Simulation summary

[DFT (r2SCAN)] Ag2MgTeS4 in Imma, #74: incompressibility = 74 GPa
[r2SCAN+rVV10] WSeS in P-6m2: incompressibility = 56 GPa
[DFT (r2SCAN)] UPdGe in Pnma, #62: incompressibility = 102 GPa
[DFT (r2SCAN)] CoNiZn2 in I4/mmm, #139: incompressibility = 153 GPa